Computed values

Q: What does r²SCAN give for Hf2NbTiN2 (Amm2)?
A: The volume is 14.1 Å³/atom.

Q: What does PET-MAD-S 1.6 (machine-learned potential) give for Cr3Si-type Mo₃Sn (biaxial ε∥ = +1.6%, (110) plane)?
A: The volume is 16.9 Å³/atom.

Q: What does LDA give for TiRuIrSn (I4̄m2)?
A: The volume is 15.0 Å³/atom.

Task: estimate the GGA-PBEsol result for TiPdZn₂ (F4̄3m).
Answer: volume 14.2 Å³/atom

Task: estimate the r2SCAN+rVV10 result for TlScTe₂ (R3m).
Answer: volume 31.5 Å³/atom

Q: What does r²SCAN give for KIn₂F₇ (Cmmm) (remark: doubtful)?
A: The hole mass (harmonic mean over directions) is 4.506 m_e.

Task: estimate the LAK result for CaLaBiTe (R3m) (remark: doubtful: it includes the strain energy of another functional's geometry).
Answer: formation energy -1.37 eV/atom

Task: estimate the HISS result for LiCu₃TiS₄ (P4̄3m).
Answer: electron effective mass 1.68 m_e

Q: What does HSE give for FeCoS₂ (P4̄m2) (remark: doubtful: it includes the strain energy of another functional's geometry)?
A: The formation energy is 0.04 eV/atom.

Q: What does MACE-MPA-0 (machine-learned potential) give for Ag2GeTe2S (Cmc21)?
A: The volume is 29.0 Å³/atom.

Task: estimate the GGA-PBEsol result for SnSbAs₂ (Cm).
Answer: resistivity at 300 K 15.5 μΩ cm

Task: estimate the HSEsol result for ZrCuIn (F4̄3m) (remark: without LO-TO splitting).
Answer: highest zone-center phonon 222 cm-1